With r²SCAN+rVV10, we obtain for the PtS2 monolayer/Cu (111) interface a unrelaxed work of separation of 1.30 J/m², a spacing of 2.13 Å, a work function of the contact of 4.80 eV and a change of vacuum level on adding the sheet of 0.346 eV.
Calculations on the MoSe2 monolayer/Ga (010) interface with r²SCAN+rVV10 yield a unrelaxed work of separation of 0.546 J/m², a spacing of 2.71 Å, a work function of the contact of 4.75 eV and a change of vacuum level on adding the sheet of -0.267 eV.
Calculations on the WS2 monolayer/Ca2N interface with r²SCAN+rVV10 yield a unrelaxed work of separation of 1.40 J/m², a spacing of 2.59 Å, a work function of the contact of 3.57 eV and a change of vacuum level on adding the sheet of 0.817 eV.
With r²SCAN+rVV10, we obtain for the ZrSe3 monolayer/Ni (100) interface (remark: the sheet didn't stay whole) a unrelaxed work of separation of 2.32 J/m², a spacing of 1.97 Å, a work function of the contact of 5.03 eV and a change of vacuum level on adding the sheet of -0.143 eV.